In5GaAsPSb4 in Cm, No. 8 was studied in HISS+SOC (remark: doubtful: the gap is so narrow that the bands may be inverted), where its average electron effective mass equals 0.04 mₑ.
Within HSEsol, CsRb2BiF6 in R3 is found to have an average electron effective mass of 1.30 mₑ.
Within r²SCAN, In2Al4P5As in P3m1, No. 156 is found to have an average electron effective mass of 0.36 mₑ.
Within LDA, Ga5Al3Sb8 in P3m1 (remark: doubtful: the gap is so narrow that the bands may be inverted) is found to have an average electron effective mass of 0.06 mₑ.
Ge9Si in I-4 was studied in PBEsol (remark: doubtful: the gap is so narrow that the bands may be inverted), where its average electron effective mass equals 0.11 mₑ.
CuAl2AsTe2 in I-4m2, No. 119 was studied in LDA, where its average electron effective mass equals 0.22 mₑ.
Zr2Pd2AlSb in I-42d, No. 122 was studied in r²SCAN (remark: doubtful), where its average electron effective mass equals 0.62 mₑ.
Within N12, ordered Cd0.25Zn0.5Hg0.25Se0.25Te0.75 in Cm, No. 8 is found to have an average electron effective mass of 0.04 mₑ.
Zn4Hg2Se4TeS in Cm, No. 8 was studied in r²SCAN (remark: doubtful: the gap is so narrow that the bands may be inverted), where its average electron effective mass equals 0.07 mₑ.
Within PBEsol, Cd2AlPO2 in Cmc21, No. 36 is found to have an average electron effective mass of 0.13 mₑ.
Within LDA, ordered Rb0.5K0.5TlBr1.5Cl0.5 in Pm, No. 6 is found to have an average electron effective mass of 0.39 mₑ.
MgLaAuP2 in P3m1, No. 156 was studied in PBEsol, where its average electron effective mass equals 0.42 mₑ.